{"compound": "half-Heusler LiZnP", "method": "LDA", "bulk modulus [GPa]": 77}
{"compound": "CoHfO3", "space_group": "R3c", "method": "MACE-MPA-0 (machine-learned potential)", "bulk modulus [GPa]": 164}